First-principles data

β-Si3N4 (P63/m), C on Si's site next to Ti on Si's site, charge -1, spin 1/2, about Cs symmetry, nucleus: Ti with 5 N at 1.93 to 2.42 Å, part of the defect and with the most spin; r²SCAN on HSE06 geometries (remark: not checked against measurements); ⁴⁷Ti quadrupolar coupling constant: -27.8 MHz
m-zirconium oxide, Ti-on-Zr substitution neighboring an O self-interstitial, charge -1, spin 1/2, about C1 symmetry, nucleus: Ti with 7 O at 1.84 to 2.61 Å, part of the defect, 3.64 Å from the atom with the most spin; DD-PBE0 on HSE06 geometries (remark: not checked against measurements; this charge is never the stable one; the sign means little, as η is near 1); ⁴⁷Ti quadrupolar coupling constant: -25.9 MHz
anatase TiO2 (I41/amd), N on O's site next to N on O's site, charge +1, spin 1/2, about Cs symmetry, nucleus: Ti with 4 O at 1.88 to 1.93 Å and 2 N at 1.93 to 2.09 Å, 2.09 Å from the atom with the most spin; DFT-HSE06 (remark: not checked against measurements; this charge is never the stable one); ⁴⁷Ti quadrupolar coupling constant: 37.9 MHz; quadrupole asymmetry parameter: 0.82
HfO2 (Pca21), Ti on Hf's site next to Zr on Hf's site, charge -2, spin 1, about C1 symmetry, nucleus: Ti with 7 O at 2.15 to 2.40 Å, part of the defect and with the most spin; PBEsol on HSE06 geometries (remark: not checked against measurements; the electron may be partly the host's own); ⁴⁷Ti quadrupolar coupling constant: -24.9 MHz
tetragonal SrTiO3 (I4/mcm), vanadium (V, which isn't a vacancy) on Ti's site, charge 0, spin 1/2, about C1 symmetry, nucleus: Ti with 6 O at 1.87 to 2.05 Å, 3.87 Å from the atom with the most spin, mean of 2 alike; DFT-HSE06 (remark: not checked against measurements; some of the distortion may be the host's own); ⁴⁷Ti quadrupolar coupling constant: 3.80 MHz; quadrupole asymmetry parameter: 0.57